lanthanum solute at the Σ3[1-10](111) symmetrical tilt grain boundary in body-centered cubic molybdenum, substituting on the most open Mo site, one solute atom per 0.69 nm² / DFT-r2SCAN (remark: this method missed its lab check) / segregation energy from a substitutional site in bulk Mo (negative if bound): -1.66 eV